DFT results

| Formula | Space group | System | Method | Heat of formation [eV atom⁻¹] |
|---|---|---|---|---|
| Bi₃SbO₄Br₄ | I4mm | - | LDA | -1.49 |
| Hf₂SSe₂Te | Pm | - | PBE+D3(BJ) | -1.28 |
| RuCuAl₄ | I422 | - | PET-OMat-S (machine-learned potential) | -0.32 |
| Ge3SnSi2N8 | C2 | - | PBEsol | -0.37 |
| Li₃PS₄ | I4̄2m | - | PBE+D3(BJ) | -1.05 |
| Hg3Zn2SeTe4 | Cm | - | r²SCAN | -0.35 |
| HfZr2TiS8 | - | sheet | PBEsol | -1.50 |
| ZnCdHg₂I₈ | I4̄2m | - | PBE+D3(BJ) | -0.70 |